Simulation summary

## CH2CH2I adsorbed on Rh(111) already carrying 9.9 F adatoms per square nanometre, 1.01 nm² cell
optB88-vdW//rev-vdW-DF2 results
remark: the same calculation in rev-vdW-DF2 missed its lab check on clean surfaces
E_form (ref. CH4(g), HI(g), H2(g)): 0.34 eV

## hydrogen adatom on the (10-15) face of ruthenium with a pre-existing C5H5 adlayer of 1.8 rings per nm², 1.69 nm² cell
RPBE//rev-vdW-DF2 results
remark: the same calculation in rev-vdW-DF2 missed its lab check on clean surfaces
formation energy referenced to gas-phase H2: -0.51 eV

## CH2CHCH2-precovered Ir(111) (2.9 CH2CHCH2 per nm²) with adsorbed CH2, 1.03 nm² cell
rev-vdW-DF2 results
remark: this method missed its lab check on clean surfaces
formation energy ΔE_f with respect to gaseous CH4 and H2: 0.69 eV

## interstitial H near the polar-face SiO2/4H-SiC interfaces, model 3, 2.0 Å into the amorphous SiO2 from interface 2, the C face, (000-1), of 4H-SiC against SiO2, bonded to 1 C at charge +1, bonded to 1 C at charge -1, Fermi level at the VBM of 4H-SiC, against H2 molecules
HISS results
remark: one site in one model; its depth differs with its charge; not checked against measurements
ΔH_f (q = +1): -0.89 eV